Q: What does r²SCAN give for TiO2 (I41/amd) (anatase structure, in shear on (011) along [100], other stresses relaxed) (remark: this method missed its lab check)?
A: The ideal shear strength (ISS) taken as the first peak in true stress is 8.90 GPa and the theoretical shear strength normalised by the shear modulus is 0.142.

Task: estimate the r²SCAN result for InP (P6_3mc) (wurtzite, (0001)[1-100] shear, all other stress components relaxed) (remark: this method missed its lab check).
Answer: ideal shear strength (ISS) taken as the first peak in true stress 5.80 GPa and theoretical shear strength normalised by the shear modulus 0.205